When Pb substituting for Ag in MgAg2GeS4 (Pmn21) (25% Pb) is calculated with PBEsol+D3, the calculated widest gap near the Fermi level is 0.660 eV and the calculated gap between filled and empty levels is 0.000 eV.

We ran r2SCAN+D4 on Ba2MgUO6 (#225) and found that its calculated widest gap near the Fermi level is 2.316 eV and its calculated gap between filled and empty levels is 2.316 eV.

When pyrochlore La2Zr2O7 is calculated with DFT-HSE06, the calculated widest gap near the Fermi level is 5.600 eV and the calculated gap between filled and empty levels is 5.600 eV.

We ran DFT-r2SCAN on Al4GaB7P12 (#156) (middle one of the dopant pairs) and found that its calculated widest gap near the Fermi level is 0.452 eV and its calculated gap between filled and empty levels is 0.452 eV.

We ran DFT-PBEsol on P substituting for Se (5-fold site) in RbSnSe2S (P-1) (1 in 12) and found that its calculated widest gap near the Fermi level is 0.439 eV and its calculated gap between filled and empty levels is 0.439 eV.

When Mg2SiO4 (#164) is calculated with RS-DDH, the calculated widest gap near the Fermi level is 8.509 eV and the calculated gap between filled and empty levels is 8.509 eV. As measured, Mg2SiO4 (forsterite, Pnma) has a band gap of 8.4 eV (single crystal).

We ran GW (G0W0 from r2SCAN) on ZrSe2 (P63/mmc) and found that its calculated widest gap near the Fermi level is 0.451 eV and its calculated gap between filled and empty levels is 0.451 eV. In experiments on ZrSe2 (1T, P-3m1), the band gap is 1.1 eV.

When a neutral Zn-on-Mg antisite in MgZnHfO4 (Imma) (28-atom cell) is calculated with optB88-vdW, the calculated widest gap near the Fermi level is 2.929 eV and the calculated gap between filled and empty levels is 2.929 eV.

We ran GW (G0W0 from r2SCAN) on a Co_Bi center in Bi2O2Se (#139) (1 in every 10 substituted) and found that its calculated widest gap near the Fermi level is 1.273 eV and its calculated gap between filled and empty levels is 1.273 eV.

When a Zn_Hg^{0} center in HgZn3S3Se (#160) (calculated in a cell of 32 atoms) is calculated with DFT-HSE06, the calculated widest gap near the Fermi level is 1.980 eV and the calculated gap between filled and empty levels is 1.980 eV.

We ran DFT-HSE06 on a Ge_P center (next to 4 In) in InGaPAs (#115) (1 in every 8 substituted) and found that its calculated widest gap near the Fermi level is 0.661 eV, its calculated gap between filled and empty levels is 0.000 eV and its largest spin moment on one atom is 0.229 μB.

We ran DFT-r2SCAN on CrN2 (#187) and found that its calculated widest gap near the Fermi level is 0.577 eV and its calculated gap between filled and empty levels is 0.577 eV.